DFT results

Formula, Symmetry, System, Method, Remark, Result
Mg2La3Ag, P4/mmm, "(101) surface, 11.0 Å film", HSEsol, -, calculated band gap 0.0 eV
Ga2Ag3Au8, Cmmm, "neutral Au interstitial, 26-atom host supercell, chemical potentials taken from the elemental phases", r²SCAN-L, doubtful: it includes the strain energy of another functional's geometry, formation energy -0.1 eV